Calculated properties

| formula | case | method | remark | decimal log of the ratio of uptake rates on TiN(100) and on Si3N4 at 150 °C | decimal log of the ratio of uptake rates on TiN(100) and on Si3N4 at 250 °C | decimal log of the ratio of uptake rates on TiN(100) and on Si3N4 at 350 °C |
|---|---|---|---|---|---|---|
| TiN(100) (bare) vs. a-Si3N4 (NH2: 4.3 nm⁻², NH: 4.3 nm⁻²) | initial uptake of bis(ethylcyclopentadienyl)ruthenium after the inhibitor butanal (100 Pa; a full layer wherever it stays), precursor at 10 Pa | transition-state theory on optB88-vdW//r²SCAN+rVV10 (no better than guessing on published processes) | r2SCAN+rVV10 missed its lab check on sticking probabilities; first steps on ideal surfaces, not a film's selectivity; one patch of a glass that a learned potential made; the slab has a lower form; this approach missed its lab check on selectivity; uptake on Si3N4 is rough; uptake on TiN(100) is rough | -10.7 | -8.5 | -7.1 |